DFT results

We ran r2SCAN+rVV10 on polar orthorhombic (Pca21) ZrO2 with Y on 3.12% of the cation sites and Cl on 1.56% of the anion sites (stress-free, one quasi-random Zr31YO63Cl cell) and found that its effective coordination number of yttrium is 6.9, its mean Y bond length is 2.290 Å, its effective coordination number of zirconium is 6.7, its mean Zr bond length is 2.149 Å, its effective coordination number of oxygen is 3.4 and its mean O bond length is 2.150 Å.